r²SCAN+rVV10//rev-vdW-DF2 predicts that Mo(CH3NCH2) adsorbed on the Si-terminated Mo3Si(110) surface precovered with 17.7 Si atoms/nm² (1.35 nm² of surface per periodic cell) (remark: the same calculation in rev-vdW-DF2 missed its lab check on clean surfaces; the surface itself rearranges; the search may have missed a lower arrangement of the layer) has a formation energy (against Mo(s), CH4(g), NH3(g) and H2(g)) of 1.78 eV and a change in adsorption energy from the clean surface (positive if weaker) of -0.72 eV.

r2SCAN predicts that a Zn atom (bonded to 3 O and 1 H; to 4 O without the defect; 1.93 Å from the defect) at an O vacancy holding one H (charge -1; as H on metal; the missing O was bonded to 1 Ga and 2 Zn; nearest metals Ga at 1.8 Å, Zn at 1.9 Å, Zn at 2.5 Å, Ga at 2.9 Å and Zn at 3.4 Å) in amorphous In-Ga-Zn-O (In:Ga:Zn = 1:3:6) (remark: not checked against measurements; a learned potential made the glass; it may ionize in a larger cell; metals trap two of the electrons, and in HSE06 such forms are almost never as stable as charge +1; without the cell's charged background, about 0.2 eV higher per unit of positive charge; with the core hole its sign may differ) has an initial-state Zn 1s binding-energy shift (relative to its element's mean in the defect-free film) of 0.84 eV and an initial-state Zn 1s binding-energy shift (relative to the same atom without the defect) of 0.90 eV.

LAK on r²SCAN geometries predicts that AlP (F-43m) with a substitutional silicon concentration of 1.5×10²¹ cm⁻³ (6.25% of the aluminum sublattice) (non-SOC calculation, ordered array of neutral impurities, host at its undoped r2SCAN lattice constants) (remark: not checked against measurements) has a band velocity relative to the undoped band's (corrected for the array's band folding, at the Fermi surface) of 0.92, a spectral weight kept by the unfolded band (at the Fermi surface) of 90 %, a share of the band on Si (at the Fermi surface) of 10 % and a share of the band on the replaced atom before doping (at the Fermi surface) of 3.6 %.

r²SCAN+rVV10 gives the reaction Si-O + HCl → Si-Cl + H-O of one molecule with one Si-O bond in Si4O5N2 glass (transition structure for one 1.62 Å bond taken as typical, between an attacked Si with 3 O and 1 N nearest neighbours and a leaving O with 2 Si at 124° to the bond) (remark: a learned potential made the glass; the attacked bond doesn't fully break) an imaginary wavenumber with the rest of the glass held still of 249 cm-1, a distance from the attacked Si to the leaving O of 1.85 Å, a distance from the attacked Si to the molecule's Cl of 2.21 Å, a distance from the molecule's Cl to the transferred H of 2.99 Å and a distance from the leaving O to the transferred H of 0.97 Å.